{"compound": "otherwise H-terminated Si(111)", "system": "reaction Ge2H6(g) → GeH3* + GeH3* (dissociative adsorption) at two neighbouring top atoms (bare Si and bare Si), A = 1.15 nm² per surface cell", "method": "r2SCAN+rVV10", "remark": "not checked against measurements", "ΔE_ads before reaction (negative if bound) [eV]": -0.37, "reaction energy with the separated reactants as the zero of energy, to the product [eV]": -2.79}
{"compound": "single-silanol-terminated (101) surface of α-cristobalite SiO2 with a hydroxyl density of 4.9 nm⁻²", "system": "etch step (*O)Si(OH)3 + H2O(g) → *OH + Si(OH)4(g) (H2O breaking the last Si-O back bond, with a neighbouring group of the surface as the proton's relay; once the site has reacted with 2 H2O), simulation cell of 1.63 nm²", "method": "r2SCAN+rVV10", "remark": "not checked against measurements", "energy of adsorption before reaction (negative = favourable) [eV]": -0.75, "overall reaction energy (isolated reactants to isolated products) [eV]": 0.80, "energy of reaction for the most favourable site examined, with reactants and products at infinite separation [eV]": 0.68, "energy change on forming the adsorbed products from the separated reactants [eV]": -0.46, "desorption energy of the gas-phase product [eV]": 1.26}
{"compound": "otherwise H-terminated Si(001)-(2×1)", "system": "reaction BCl3(g) → BCl2* + Cl* (dissociative adsorption; BCl2 goes to the Ge atom and Cl to the Si atom) at the two atoms of one dimer (bare Si and bare Ge), A = 2.36 nm² per surface cell", "method": "RPBE//r2SCAN+rVV10", "remark": "not checked against measurements", "ΔE_ads before reaction (negative if bound) [eV]": 0.18, "reaction energy with the separated reactants as the zero of energy, to the product [eV]": -1.19}